First-principles data

Q: What does hybrid DFT (HSE06) give for Ga on Hf's site next to Y on Zr's site in HfZrO4 in Pc (polar orthorhombic phase, Hf and Zr in alternate (001) planes, charge -1, spin 1/2, about C1 symmetry, nucleus: O with 2 Hf at 2.03 to 2.23 Å and 1 Zr at 2.18 Å, 2.51 Å from the atom with the most spin) (remark: this charge is never the stable one)?
A: The principal component of A(¹⁷O) with the smallest absolute value is -2.26 MHz, the principal component of A(¹⁷O) with the second-largest magnitude is -2.67 MHz, the ¹⁷O HFC principal value A_ii (greatest in magnitude) is -59.1 MHz and the core-polarisation term of the isotropic ¹⁷O HFCC is 16.0 MHz.

Q: What does HSE06 on r2SCAN geometries give for an In atom (bonded to 6 O at 2.12 to 2.37 Å) in non-crystalline In-Zn oxide of metal composition In:Zn = 1:2 (non-defective cell, melt-quench realization 3) (remark: such values missed their lab check, which had only other elements; a learned potential made the glass)?
A: The QCC C_Q for In-115 is 193 MHz.

Q: What does r2SCAN+rVV10 give for the band of the Si-O stretch of OH bonded to Si (the lower in wavenumber of 2 such; one mode per cell) at the reacting site after the step O-SiMe3* + SiH(NMe2)3 → O-SiH(NMe2)2* + SiMe3(NMe2) (earlier: SiMe3(NMe2) binds at O-H and loses NMe2 as HNMe2) on α-cristobalite SiO2(101) with 4.9 single silanols per nm² (1.6 nm² cell) (remark: the product may have lower forms)?
A: The average length of the stretching bonds is 1.631 Å and the interatomic force constant along the bond axis, from the Cartesian Hessian is 25.7 eV/Å².

Task: estimate the r2SCAN+rVV10 result for NaCl-type AlN with 12.5% Be and 12.5% Zr substitution on the cation sublattice (fully relaxed Al36Be6Zr6N48 supercell, one special quasi-random structure).
Answer: volume per cation 17.65 Å^3